Calculated properties

r²SCAN+rVV10 run on otherwise adsorbate-free Si(001)-(2×1), reaction AlCl2* → AlCl* + Cl* (decomposition of an adsorbed fragment; the group's Cl moves to a surface Si atom that is three or more bonds from its site) at neighbouring atoms of two dimers in one row (Si-AlCl2 and Si-Cl), in-plane supercell area of 2.36 nm² (remark: the surface rearranged as it relaxed) finished: equilibrium length of the product's newly created Cl-Si bond = 2.08 Å